Task: estimate the r2SCAN+rVV10 result for K3AuI6 (space group P2_1/c, monoclinic).
Answer: incompressibility 12 GPa

Task: estimate the DFT (r2SCAN) result for Ta2Ge (space group Pnma, orthorhombic).
Answer: elongation of the equilibrium crystal shape 1.03, flatness of the equilibrium crystal shape 1, percentage of total facet area from the dominant form in the equilibrium morphology 39 %, ⟨γ⟩_Wulff 2.204 J/m2, E_form (5 nm NP) -0.087 eV atom⁻¹ and ECS sphericity 0.94